At the r2SCAN level, PbGeSi4N8 [Pm, monoclinic] shows a ΔH_f of -0.59 eV atom⁻¹.
At the vdW-DF-cx level, BaHgAsF [P4/nmm] shows a ΔH_f of -1.97 eV atom⁻¹.
At the PBEsol+D3(BJ) level, a 2D sheet of SnSe2 (tin(IV) selenide) shows a valence band maximum below the vacuum level of 6.09 eV.
At the r2SCAN level, Ru2IrNiSi8 [P2/m, monoclinic] (biaxially strained by +1% in the (001) plane, cell otherwise fixed) shows a computed band gap E_g of 0.00 eV.
At the LDA level, InB5N6 [P-62m, hexagonal] (remark: doubtful: it includes the strain energy of another functional's geometry) shows a ΔH_f of -0.97 eV atom⁻¹.
At the HSE03 level, Sc2Ge2S5 [P-3m1, trigonal] shows a computed minimum direct band gap of 1.236 eV.
At the PBE level, GeZr2SiO8 [Cmm2] shows a mass density of 5.213 g/cm³, a ⟨d_NN⟩ of 1.890 Å, an a of 6.507 Å, a unit-cell edge length b of 6.558 Å, a unit-cell edge length c of 6.138 Å and a mean Ge-site bond distance (CN = 6) of 1.951 Å.
According to PBEsol, Cr3InN [Pm-3m] has a bulk modulus B_0 of 243 GPa.
At the PBEsol level, cementite-type nickel carbide (ε_[001] = +1.2%, uniaxial) shows a DOS near E_F (about ±0.4 eV) of 0.685 states/eV per atom, a strain energy of 0.894 meV per atom and a uniaxial stress (+ tensile, − compressive) of 2.743 GPa.
According to PET-OMat-S (machine-learned potential), In2BAl2N5 [R3m, rhombohedral] has an atomic volume of 11.8 Å³/atom.
At the LDA (VWN) level, VOCl (vanadium(III) oxide chloride) [Pmmn, orthorhombic] shows a total magnetic moment per atom of 0.67 μ_B/atom.
According to PBE, Cs3RbF4 [Cmmm] (+1.5% uniaxial strain along [100]) has an a of 8.665 Å, a unit-cell edge length b of 12.04 Å, a unit-cell edge length c of 4.232 Å, a mass density of 4.215 g/cm³, a ⟨d_NN⟩ of 2.986 Å and a shortest center-to-vertex distance in the Rb coordination polyhedron of 2.951 Å.
According to PBE, Pb2SnSe2Te [I4mm, tetragonal] (ε_[100] = -1.5%, uniaxial) has a computed band gap E_g of 0.29 eV.
At the r2SCAN level, a sheet of WTe2 (remark: without LO-TO splitting) shows a top zone-centre optical mode of 245 cm-1.
At the PBEsol level, Ag2Sn [R-3m, rhombohedral] shows a ρλ figure of merit for basal-plane transport of 8.930 10⁻¹⁶ Ω m² and a (ρλ)_c of 12.28 10⁻¹⁶ Ω m².
According to PBEsol, TiMoN2 [P-3m1] (at 15 GPa) has a (V − V_0)/V_0 of -4.052 %.
According to PBE, Ga2AlP3 [P3m1, trigonal] (biaxially strained by +1% in the (11-20) plane, cell otherwise fixed) has a computed band gap E_g of 1.59 eV.
According to SevenNet-l3i5 (machine-learned potential), Sc3Tl [Pm-3m, cubic] (remark: without LO-TO splitting) has a top zone-centre optical mode of 200 cm-1.
At the r2SCAN level, Ti3GaN4 [P3m1, trigonal] shows a DOS near E_F (about ±0.2 eV) of 0.560 states/eV per atom.
At the MACE-MPA-0 (machine-learned potential) level, ZrVN2 [R-3m, rhombohedral] shows a lowest zone-centre optic mode frequency (negative when imaginary) of 94.63 cm-1.
At the PBEsol level, PtCoGeSi [Pm, monoclinic] shows a mass density of 10.71 g/cm³, a ⟨d_NN⟩ of 2.334 Å, an a of 5.360 Å, a unit-cell edge length b of 3.426 Å, a unit-cell edge length c of 5.993 Å and a β (conventional cell) of 90.62 deg.
According to PET-OMat-S (machine-learned potential), MgAg5P [P4/mmm] has a ΔH_f of -0.01 eV atom⁻¹.
According to optB88-vdW, SiGe [P3m1] has an atomic volume of 22.2 Å³/atom.
At the HSE06@PBE level, WMo3S6Se2 [Cm, monoclinic] (under 6 GPa) shows a computed band gap E_g of 1.01 eV.